Computed values

At the r2SCAN+rVV10 level, PuHgInSb (space group Pmmm) shows an electrons per atom (filled shells, Sb 5p) of 3.3 and a band centre from the Fermi level (filled shells, Sb 5p) of -2.91 eV. According to r2SCAN+rVV10, Cs2LiTlBr5 (space group #36) has an electrons per atom (filled shells, Cs 5p) of 6.0, a band centre from the Fermi level (filled shells, Cs 5p) of -7.50 eV, an electrons per atom (filled shells, Tl 6s) of 1.5, a band centre from the Fermi level (filled shells, Tl 6s) of -5.15 eV, an electrons per atom (filled shells, Tl 6p) of 1.2 and an electrons per atom (filled shells, Br 4p) of 5.6. According to r2SCAN+rVV10, KAuI2Br (space group #139) has an electrons per atom (filled shells, Br 4p) of 5.5 and a band centre from the valence band top (filled shells, Br 4p) of -2.39 eV. According to r2SCAN+rVV10, CeOAt (space group #129) has an electrons per atom (filled shells, Ce 5d) of 1.3, a band centre from the valence band top (filled shells, Ce 5d) of -4.75 eV, an electrons per atom (filled shells, Ce 4f) of 1.2, a band centre from the valence band top (filled shells, Ce 4f) of -0.41 eV, an electrons per atom (filled shells, O 2p) of 4.7 and a band centre from the valence band top (filled shells, O 2p) of -4.75 eV. According to DFT (r2SCAN), Mg7Pt2Au2 (space group #44) has an electrons per atom (filled shells, Pt 5d) of 9.5, a band centre from the Fermi level (filled shells, Pt 5d) of -3.27 eV, an electrons per atom (filled shells, Au 5d) of 9.8 and a band centre from the Fermi level (filled shells, Au 5d) of -5.07 eV. At the DFT (r2SCAN) level, BaIn2Ga2 (space group I4/mmm) shows an electrons per atom (filled shells, Ba 5p) of 5.9, a band centre from the Fermi level (filled shells, Ba 5p) of -14.04 eV, an electrons per atom (filled shells, In 5s) of 1.1, a band centre from the Fermi level (filled shells, In 5s) of -5.97 eV, an electrons per atom (filled shells, In 5p) of 2.3 and a band centre from the Fermi level (filled shells, In 5p) of -2.99 eV. At the DFT (r2SCAN) level, CaYAuSe3 (space group Pnma) shows an electrons per atom (filled shells, Y 4d) of 1.9, an electrons per atom (filled shells, Au 5d) of 9.7, a band centre from the valence band top (filled shells, Au 5d) of -4.15 eV, an electrons per atom (filled shells, Se 4p) of 4.9 and a band centre from the valence band top (filled shells, Se 4p) of -2.79 eV. At the DFT (r2SCAN) level, La2CoCu3 (space group #25) shows an electrons per atom (filled shells, Cu 3d) of 9.7 and a band centre from the Fermi level (filled shells, Cu 3d) of -3.19 eV. According to r2SCAN+U, CsK2Mn3(P2O7)2Cl (space group #13) has an electrons per atom (filled shells, P 3p) of 1.1, a band centre from the valence band top (filled shells, P 3p) of -6.15 eV, an electrons per atom (filled shells, O 2p) of 5.1, a band centre from the valence band top (filled shells, O 2p) of -3.88 eV, an electrons per atom (filled shells, Cl 3p) of 5.7 and a band centre from the valence band top (filled shells, Cl 3p) of -1.83 eV. At the DFT (r2SCAN) level, MgAuZn11 (space group #12) shows an electrons per atom (filled shells, Au 5d) of 9.8, a band centre from the Fermi level (filled shells, Au 5d) of -5.70 eV, an electrons per atom (filled shells, Zn 3d) of 10 and a band centre from the Fermi level (filled shells, Zn 3d) of -7.93 eV. According to r2SCAN+rVV10, C18H15BrO3 (space group #4) has an electrons per atom (filled shells, Br 4p) of 5.0 and a band centre from the valence band top (filled shells, Br 4p) of -2.49 eV. According to DFT (r2SCAN), Sc3AsTe2 (space group #15) has an electrons per atom (filled shells, Te 5s) of 1.7, a band centre from the Fermi level (filled shells, Te 5s) of -12.68 eV, an electrons per atom (filled shells, Te 5p) of 4.7 and a band centre from the Fermi level (filled shells, Te 5p) of -4.32 eV. At the DFT (r2SCAN) level, ZrCu7Ga5 (space group #44) shows an electrons per atom (filled shells, Ga 4p) of 2.5 and a band centre from the Fermi level (filled shells, Ga 4p) of -3.91 eV. According to DFT (r2SCAN), AlTa4S8 (space group #194) has an electrons per atom (filled shells, Al 3p) of 1.7, an electrons per atom (filled shells, Ta 5d) of 4.0, an electrons per atom (filled shells, S 3p) of 4.5 and a band centre from the Fermi level (filled shells, S 3p) of -4.11 eV. According to DFT (r2SCAN), La4Rh3Pd (space group #25) has an electrons per atom (filled shells, La 5d) of 2.1, a band centre from the Fermi level (filled shells, La 5d) of -2.23 eV, an electrons per atom (filled shells, La 4f) of 0.2, a band centre from the Fermi level (filled shells, La 4f) of -1.92 eV, an electrons per atom (filled shells, Rh 4d) of 8.4 and a band centre from the Fermi level (filled shells, Rh 4d) of -2.20 eV. According to DFT (r2SCAN), HfTiFeRu (space group P4mm) has an electrons per atom (filled shells, Ru 4d) of 7.4 and a band centre from the Fermi level (filled shells, Ru 4d) of -2.75 eV.